DFT results

formula & case & method & remark & result \\
\hline
adsorbed PF3 on Ni–Si-terminated NiSi(010) (lattice constants ordered b < a < c) & - & RPBE//rev-vdW-DF2 & the same calculation in rev-vdW-DF2 missed its lab check & adsorbate binding energy (negative = attractive) -0.49 eV; formation energy taking HF(g), PH3(g) and H2(g) as reference states -1.51 eV \\
reaction Rh(acac)(cod)* → Rh(cyclo[CCH2CH2CHCHCH2CH2CH])(acac)* + H* on Rh(100) & acac: acetylacetonate, cod: 1,5-cyclooctadiene & rev-vdW-DF2 & this method puts whole depositions too far uphill & reaction energy at infinite separation of the adsorbed species -0.65 eV \\